DFT results

Crystal, Space group, Case, Method, Result
Ga7AlO12, P-1, -, r2SCAN meta-GGA, formation energy per atom -2.24 eV/atom
Sc2CoCuSn2 intermetallic, No. 26, -, DFT (PBEsol), formation energy per atom -0.53 eV/atom
ZnBe2Se3, Cc, "temperature: 300, mass of: Be, mass: 40.0", "Boltzmann equation in r2SCAN, with Be's mass set to 40", "r2SCAN BTE 4ph share of heat-carrying phonon scattering at T = 300 K with mass substitution on one element 7.0 %; phonon mean free path at 50% cumulative lattice thermal conductivity at 300 K (BTE, r2SCAN, one element's mass changed) 126.8 nm; BTE-calculated LTC along the a axis at 300 K using r2SCAN with one element assigned a different mass 16.88 W/mK; b-axis lattice thermal conductivity at 300 K (BTE, r2SCAN) with the atomic mass of one element changed 15.18 W/mK; phonon thermal conductivity in the c direction at 300 K from the BTE with r2SCAN force constants and one element assigned a different mass 16.57 W/mK"
barium zinc oxide BaZn2O3, No. 71, -, HSE06 hybrid DFT, calculated band gap Eg 3.14 eV